Calculated properties

β-Ba(OH)$_{2}$ / DFT-r2SCAN / average Bader volume per Ba atom: 24.1 Å3 / average Bader volume per O atom: 16.9 Å3 / average Bader volume per H atom: 2.2 Å3
cubic Co2 Mg1 S4 (space group Fd$\bar{3}$m) / DFT-r2SCAN / n-type DOS effective mass: 3.4 m₀ / conduction band effective density of states N$_{c}$ at 300 K: 1.6e+20 per cm³ / energy distance from the lowest conduction band to the next: 0.00 eV / effective hole mass: 2.8 m₀ / DOS effective mass m*$_{DOS}$ (holes): 14 m₀ / effective density of states for holes at T = 300 K: 1.3e+21 per cm³
tetragonal Ni12 Sc1 (space group I4/mmm) / DFT-r2SCAN / average QTAIM charge of Sc: 1.71 e / average QTAIM charge of Ni: -0.14 e
monoclinic Ba1 I6 U1 (space group Cc) / r²SCAN+rVV10 / effective density of states for holes at T = 300 K: 7.1e+20 per cm³ / energy separation to the next valence band of the same spin: 0.00 eV / ΔE to VB top of opposite spin: 0.55 eV